Compound	Space group	Case	Functional	Remark	E_form [eV/atom]	lab value
Sb2SSeTe	R3m	sheet, 1 layer	r2SCAN+D4	doubtful: it includes the strain energy of another functional's geometry	-0.14	-
HfZrGeTiO8	I-4	-	DFT-PBEsol	-	-3.00	-
CoNiGeSi	P21	-	WC	doubtful: it includes the strain energy of another functional's geometry	-0.36	-
Ta₃CN₂	Amm2, #38	-	WC	doubtful: it includes the strain energy of another functional's geometry	-1.17	-
Li₃Ag	P6₃/mmc, #194	-	DFT-PBEsol	-	-0.12	-
Ta₂Se	P4/nmm, #129	-	MACE-MPA-0 (machine-learned potential)	-	-0.45	-
ordered Cd₀.₅Zn₀.₅Cl₂	P2/m, #10	2D form, 1 layer	PBE+D3(BJ)	-	-1.13	-
CsCd4P3	R-3m	-	PET-OMAD-S (machine-learned potential)	-	-0.19	-
WGeSi	Cm, #8	-	LAK	doubtful: it includes the strain energy of another functional's geometry	0.03	-
CsTlSnF₆	P3m1, #156	-	DFT-PBE	-	-2.51	-
NaLiAsPN₄	I4̄, #82	-	revPBE	doubtful: it includes the strain energy of another functional's geometry	-0.26	-
NaAuCu₂Hg₂I₈	F222, #22	-	r2SCAN+D3(BJ)	doubtful: it includes the strain energy of another functional's geometry	-0.57	-
VCoNiSi₆	I4mm, #107	-	PET-OMat-S (machine-learned potential)	-	-0.31	-
ZnCd2F2Br4	I4/mmm	-	DFT (LDA)	-	-1.32	-
ordered Sn₀.₃₇₅Ge₀.₆₂₅	P4̄3m, #215	-	DFT-PBEsol	-	0.04	-
Sn₃Ge₂Si₄C₃	Cm, #8	-	DFT-PBE	-	0.46	-
Hf₃Rh₃SiGe₂	P6̄, #174	-	MACE-MPA-0 (machine-learned potential)	-	-0.94	-
B2 caesium bromide	-	-	DFT-PBEsol	-	-1.91	formation enthalpy -94.3 kcal/mol (CsCl type, 298 K)
ordered NbAs₀.₅P₀.₅	Imm2, #44	-	DFT-PBEsol	-	-0.92	-
BeCd₄Se₂Te₃	Cm, #8	-	DFT (LDA)	doubtful: it includes the strain energy of another functional's geometry	-0.40	-
Zr3MoC4	R-3m	-	rev-vdW-DF2	doubtful: it includes the strain energy of another functional's geometry	-0.75	-
PdCuSi₄	R3̄m, #166	-	PET-OMat-S (machine-learned potential)	-	-0.02	-
ordered Mg₀.₅Zn₀.₅O	R3m, #160	-	MACE-MPA-0 (machine-learned potential)	-	-2.16	-
BiSc₃SeTe₅	Cm, #8	2D form, 1 layer	PET-OMAD-S+D3(BJ) (machine-learned potential)	-	-0.77	-